Calculated properties

rearranged form of fluorinated α-Al2O3(1-102), with terminal F and bridging F, after adsorbing 6.6 HF per nm², 1.22 nm² surface cell by r2SCAN+rVV10 (remark: a rebuilt layer, which a real surface needn't reach) => pre-modification mean Bader charge, lifted surface Al bonded to 2 added F 2.62 e, average Bader charge after modification on lifted surface Al bonded to 2 added F 2.64 e, mean length of the intact back bonds to F, O before the modification (lifted surface Al bonded to 2 F of the added atoms) 1.818 Å, mean length of the intact back bonds to F, O after the modification (lifted surface Al bonded to 2 F of the added atoms) 1.819 Å
a rearranged form of bare C54-TiSi2(001), after adsorbing 15.3 S per nm², 1.57 nm² cell by r2SCAN+rVV10 (remark: a rebuilt layer, which a real surface needn't reach) => avg. Bader partial charge prior to modification, surface Ti binding 1 added S 1.29 e, mean QTAIM (Bader) atomic charge of surface Ti in the modified surface, 1 added S attached 1.34 e, pre-modification average Ti–Si back-bond distance (bonds that remain unbroken) at surface Ti sites that bind 1 added S 2.713 Å, average length of the unbroken Ti–Si back bonds after surface modification, for surface Ti atoms with 1 added S attached 2.733 Å
initially clean Si(100)-p(2×2) with buckled dimers after adsorption of 10.2 S atoms per nm², 1.18 nm² surface cell by r2SCAN+rVV10 (remark: a rebuilt layer, which a real surface needn't reach) => avg. Bader partial charge prior to modification, surface Si binding 1 added S 0.02 e, pre-modification average Si–Si back-bond distance (bonds that remain unbroken) at surface Si sites that bind 1 added S 2.369 Å, mean d(Si–Si) of intact back bonds, post-modification, surface Si with 1 added S 2.363 Å